* monoclinic Ag2CO3(11-1) slab, AgO termination above C, from the bulk band edges: HSE CBM depth below vacuum 4.10 eV
* C8H6Cl2O4 in Pnma, F on O's site, site 4c at 0.36 0.25 0.57, in equilibrium with the phases into which the crystal would decompose: r²SCAN+rVV10 with HSE06 band edges (remark: further charges may be stable) defect formation energy ΔH_D,q (q = +1, E_F = E_V) 1.23 eV, defect formation energy ΔH_D,q (q = 0, E_F = E_V) 0.58 eV, defect formation energy ΔH_D,q (q = -1, E_F = E_V) 3.20 eV
* sarabauite (CaSb10O10S6), Li_Ca defect, Δμ at the growth limit of lowest defect ΔH_f: r²SCAN with HSE06 band edges (remark: further charges may be stable; The perfect crystal gains by a distortion that a defect or a carrier set off in another calculation, so it is probably unstable at 0 K, and these numbers are for the undistorted form) defect formation energy ΔH_D,q (q = -1, E_F = E_V) 1.83 eV
* Cu4TiS4(001) slab in I-42m, Cu termination above 2 S, from the bulk band edges: HSE CBM depth below vacuum 4.42 eV